Computed values

compound	symmetry	method	result
OsHBrCl6	P1	r2SCAN+rVV10	hole DOS mass mdh 6.2 mₑ; valence-band effective DOS at room temperature 3.8e+20 cm⁻³; energy separation to the next valence band of the same spin 0.32 eV
AuNaRbH3	P63/mmc	DFT-r2SCAN	closest Au–H contact distance 1.74 angstrom; closest Na–H contact distance 2.46 angstrom; closest Rb–H contact distance 3.08 angstrom
TlC3ON3	C2/c	r2SCAN + SOC	spin splitting of the valence band 0.00 meV; VB spin-splitting coefficient α 0.00 eV Å; conduction-band spin splitting 0.00 meV; spin-splitting parameter α of the conduction band 0.00 eV Å
Ga3NiMg4	Pmm2	DFT-r2SCAN	ΔHf -0.2 eV/atom
Sn2AgBa	Cmcm	DFT-r2SCAN	computed band gap Eg 0.0 eV
AlCuSr	C2/m	DFT-r2SCAN	interband contribution to ε2 at 3 eV 5.3; interband contribution to ε2 at 5 eV 4.1
AlCuNi3La	P2/m	DFT-r2SCAN	rigidity modulus 50.2 GPa; Young's modulus 133 GPa; transverse contraction ratio 0.32; volumetric mass density 7.46 g/cm³; modulus of hydrostatic compression 123 GPa; universal anisotropy factor AU 0.27
Fr2CeAg2Te4	C2/m	r2SCAN+rVV10	electron band mass 28.00 mₑ